Simulation summary

At the TASK level, monoclinic ThPbS$_{3}$ (P2$_{1}$/m) shows a calculated band gap E$_{g}$ of 2.0 eV. According to DFT (PBEsol), tetragonal Fe$_{2}$CoPt$_{2}$Ni (P4mm) has a calculated band gap E$_{g}$ of 0.0 eV. At the LDA (VWN) level, A15 Nb$_{3}$Te shows a calculated band gap E$_{g}$ of 0.0 eV. In the lab, it shows a band gap of 0 eV (A15, a metal, no gap). According to HSE06 hybrid DFT, MnB2 (P6/mmm) (remark: not the ground state) has a calculated band gap E$_{g}$ of 0.0 eV. In the lab, MnB2 (P6/mmm) shows a band gap of 0 eV (a metal, no gap). At the mBJ level, Sr2MgZnP2F2 (P-4m2) (1 + 1 superlattice) shows a calculated band gap E$_{g}$ of 2.6 eV. At the DFT-LDA level, Ga2SnBi2 (I4/mmm) shows a calculated band gap E$_{g}$ of 0.0 eV. At the GW (G0W0 from r2SCAN) level, monoclinic ordered SrAgBiSe$_{1.5}$S$_{1.5}$ (Pm) (m/n superlattice, m = 1, n = 1) shows a calculated band gap E$_{g}$ of 1.7 eV. At the MS-B86bl level, monoclinic SnBiSe$_{3}$ (P2$_{1}$/m) shows a calculated band gap E$_{g}$ of 0.0 eV. According to HSE06 hybrid DFT, orthorhombic RbKAuP (Ama2) has a calculated band gap E$_{g}$ of 1.5 eV. According to DFT (PBEsol), Ta5Cu (P4/mmm) has a calculated band gap E$_{g}$ of 0.0 eV. According to r2SCAN meta-GGA, hexagonal ordered Mg$_{0.5}$Cd$_{0.5}$Te (P$\bar{6}$m2) (m/n superlattice, m = 4, n = 4) has a calculated band gap E$_{g}$ of 0.0 eV. According to r2SCAN meta-GGA, L12 Pt$_{3}$Sn (Pm$\bar{3}$m) has a calculated band gap E$_{g}$ of 0.0 eV. At the DD-RSH-CAM level, triclinic La$_{2}$AgAuO$_{4}$ (P$\bar{1}$) (m/n superlattice, m = 1, n = 1) shows a calculated band gap E$_{g}$ of 3.8 eV. According to DFT (PBEsol), monoclinic LiSeAsS (Pm) has a calculated band gap E$_{g}$ of 0.3 eV. According to r2SCAN-L, orthorhombic VWB$_{2}$ (Imm2) has a calculated band gap E$_{g}$ of 0.0 eV. At the HSE06 hybrid DFT level, triclinic ordered CuIn$_{0.5}$Al$_{0.5}$STe$_{0.5}$Se$_{0.5}$ (P1) (m/n superlattice, m = 2, n = 2) shows a calculated band gap E$_{g}$ of 1.6 eV. At the r2SCAN meta-GGA level, triclinic ordered Nb$_{2}$Se$_{1.5}$S$_{1.5}$ (P$\bar{1}$) (m/n superlattice, m = 2, n = 2) shows a calculated band gap E$_{g}$ of 0.0 eV. At the r2SCAN meta-GGA level, monoclinic ordered Zr$_{2}$Te$_{0.25}$Se$_{0.5}$S$_{0.25}$ (P2/m) (m/n superlattice, m = 2, n = 2) shows a calculated band gap E$_{g}$ of 0.0 eV. According to rev-vdW-DF2, SnPbO2 (Pma2) (1 + 1 superlattice) has a calculated band gap E$_{g}$ of 1.5 eV. At the PBEsol+DMFT level, Fe2CoPdNi4 (P4/mmm) (1 + 1 superlattice) shows a calculated band gap E$_{g}$ of 0.0 eV. According to HSE06 hybrid DFT, orthorhombic V$_{10}$PtRh (Pmma) (m/n superlattice, m = 2, n = 2) has a calculated band gap E$_{g}$ of 0.0 eV. According to M06-SX, Rb2HfF4Br2 (C2/m) has a calculated band gap E$_{g}$ of 6.6 eV. At the SCAN0 level, chalcopyrite AgGaS2 (I-42d) shows a calculated band gap E$_{g}$ of 3.2 eV. Experimentally, it has a band gap of 2.73 eV. According to DFT (PBEsol), orthorhombic ordered LaCoSi$_{1.5}$Ge$_{1.5}$ (Pmn2$_{1}$) (m/n superlattice, m = 2, n = 2) has a calculated band gap E$_{g}$ of 0.0 eV.